Calculated properties

K$_2$PrErS$_4$ [#10] by r2SCAN+rVV10 => ΔE(VB1–VB2) 0.00 eV
C$_{10}$H$_{12}$N$_2$O$_6$SZn [#15] by r2SCAN+rVV10 => C11 36.7 GPa, C12 6.4 GPa, C13 11.5 GPa, C22 63.8 GPa, C23 17.4 GPa, C33 46.7 GPa
RbKCa$_2$Sb$_2$ [#99] by r2SCAN+rVV10 => conduction-band effective mass 0.75 m_0
Ti$_2$Ni$_9$Ru [#123] by r2SCAN meta-GGA => magnetic moment per atom 0.00 μB/atom
Ce$_2$AuSi$_3$ [#187] by r2SCAN meta-GGA => ΔH$_f$ -0.79 eV/atom
NiCo2Te6 [P-31m] by r2SCAN+rVV10 => mean Bader basin volume V$_{Bader}$ of Ni 12.6 Å³, mean Bader basin volume V$_{Bader}$ of Co 12.1 Å³, mean Bader basin volume V$_{Bader}$ of Te 27.7 Å³
SiO2 [P6222] by r2SCAN meta-GGA => density 2.44 g/cc; vs expt.: density = 2533 kg/m³, or 2.533 g/cm³ (β-quartz, high-temperature phase)
C6H9NO6 [Cc] by r2SCAN+rVV10 => K$_0$ 22 GPa